DFT results

Calculations on Ga₄InAsSb₄ (Imm2, No. 44) with r2SCAN+SOC (remark: doubtful: it includes the strain energy of another functional's geometry) yield a formation energy of -0.26 eV/atom.
Calculations on a neutral Li interstitial in AlCl3 (R-3) (32-atom cell, Al-rich) with MACE-MPA-0+D3(BJ) (machine-learned potential) yield a formation energy of -2.19 eV.
With PBEsol, we obtain for the (110) surface plane of Cu₇Ag₃ (Pmmm, No. 47) (film thickness 8.1 Å) (remark: doubtful) a density of states within about 0.2 eV of the Fermi level of 0.314 states/eV per atom.
Calculations on Cl substituting for Te (site 1 of 3) in MgCd5Te6 (P-4m2) (1 in 12) with PBEsol (remark: doubtful) yield a net spin moment of the cell of 0.233 μB and a largest spin moment on one atom of 0.016 μB.
Calculations on tin on the tantalum site in L21 AlCo₂Ta (sublattice concentration 1/8) with r²SCAN yield a density of states within about 0.4 eV of the Fermi level of 0.221 states/eV per atom, a spin polarisation near the Fermi level of 94.93 %, a net spin moment of the cell of 15 μB and a largest spin moment on one atom of 1.200 μB.
With PET-OMat-S (machine-learned potential), we obtain for Ru₂V₃TiSi₄ (Amm2, No. 38) a bulk modulus of 176 GPa.
Calculations on Pb substituting for Si in stishovite (SiO2) (P42/mnm) (1 in 16) with LDA (remark: doubtful: it includes the strain energy of another functional's geometry) yield a substitution energy of 9.77 eV.
Calculations on La₂GeMoO₈ (I-4, No. 82) with r²SCAN yield a lattice constant a of 5.292 Å and a lattice constant c of 11.70 Å.